- α-GeS: PBEsol (remark: doubtful: it includes the strain energy of another functional's geometry) formation energy per atom -0.32 eV/atom; vs measured: formation enthalpy -69 kJ/mol (298 K)
- HfNbAlC (P-3m1): PET-OMAD-S (machine-learned potential) formation energy per atom -0.64 eV/atom
- ordered Zr₀.₅Ti₀.₅N (R-3m, No. 166): PBEsol (remark: doubtful: it includes the strain energy of another functional's geometry) formation energy per atom -1.91 eV/atom
- rock-salt KCl (Fm-3m): SevenNet-0 (machine-learned potential) formation energy per atom -2.04 eV/atom; vs measured: formation enthalpy -435.9 kJ/mol (sylvite, 298 K)
- CaMg₉Fe₂ (P6/mmm, No. 191): MACE-MPA-0 (machine-learned potential) formation energy per atom 0.15 eV/atom
- ordered InAl₀.₅Ga₀.₅S₃ (P1, No. 1): PBEsol formation energy per atom -0.71 eV/atom
- IrPdSi2 (Pmn21): PET-OMAD-S (machine-learned potential) formation energy per atom -0.71 eV/atom
- CuGaI₄ (C2/m, No. 12), nanosheet, layer count 1: PBEsol+D3 (remark: doubtful: it includes the strain energy of another functional's geometry) formation energy per atom -0.50 eV/atom
- HfSSe (R3m, No. 160), nanosheet, layer count 1: PBEsol (remark: doubtful: it includes the strain energy of another functional's geometry) formation energy per atom -1.30 eV/atom
- ordered BiNbTe₀.₅Se₃.₅ (Pm, No. 6): LDA (remark: doubtful: it includes the strain energy of another functional's geometry) formation energy per atom -0.44 eV/atom
- Sn3Si5 (P-43m): PET-OMat-S (machine-learned potential) formation energy per atom 0.15 eV/atom
- Ag₂Ti₃TeP₆O₂₄ (R3, No. 146): MACE-MPA-0 (machine-learned potential) formation energy per atom -2.35 eV/atom
- monoclinic CoGe (C2/m, No. 12): PET-OMat-S (machine-learned potential) formation energy per atom -0.22 eV/atom
- WMoO6 (Amm2), sheet, 1 layer: rev-vdW-DF2 formation energy per atom -2.11 eV/atom
- ordered AlP₀.₅Sb₀.₅ (R3m, No. 160): PET-MAD-S 1.6+D3(BJ) (machine-learned potential) formation energy per atom -0.37 eV/atom
- hexagonal Na3Bi (P63/mmc): LDA formation energy per atom -0.42 eV/atom; vs measured: formation enthalpy -191 kJ/mol
- ordered Zr₀.₅Ti₀.₅Si₂ (Amm2, No. 38): PET-OMat-S (machine-learned potential) formation energy per atom -0.59 eV/atom
- BiSc₃SeTe₅ (Cm, No. 8): PBE+D3(BJ) formation energy per atom -0.90 eV/atom
- GeSb₂Te₄ (R3m, No. 160): rev-vdW-DF2 formation energy per atom -0.11 eV/atom; vs measured: GeSb2Te4 (layered tetradymite-like, R-3m): formation enthalpy -79.14 kJ/mol (298 K, silver-saturated, extrapolated from 455-505 K, EMF of galvanic cells)
- InGaSb2 (P3m1): PBEsol formation energy per atom -0.07 eV/atom
- Zn4SeTe3 (Amm2): PBE (remark: doubtful: it includes the strain energy of another functional's geometry) formation energy per atom -0.50 eV/atom
- ordered Al₀.₂In₀.₈As₀.₆Sb₀.₄ (Cm, No. 8): PBE+D3(BJ) (remark: doubtful: it includes the strain energy of another functional's geometry) formation energy per atom -0.14 eV/atom
- BiSc₃Se₂Te₄, nanosheet: MACE-MPA-0 (machine-learned potential) formation energy per atom -1.10 eV/atom
- Sb4SSe2Te3 (Cm): PET-MAD-S 1.6+D3(BJ) (machine-learned potential) formation energy per atom -0.23 eV/atom